DFT results

DFT (r2SCAN) run on Co4 Ga1 Ge3(011̄2) slab (R3, #146), top layer Ge, then CoGe finished: work function = 4.8 eV
r²SCAN with HSE06 band edges run on Cu2 In1 O4 Sc1 (P3̄m1, #164), V_{Sc} defect (remark: further charges may be stable) finished: zero phonon line (electron capture at charge -2) = 0.91 eV, relaxation energy (electron capture at charge -2) = 0.57 eV, mean phonon energy (electron capture at charge -2) = 62 meV, lower bound on the Huang Rhys factor (electron capture at charge -2) = 9.2, classical barrier to nonradiative capture (electron capture at charge -2) = 0.05 eV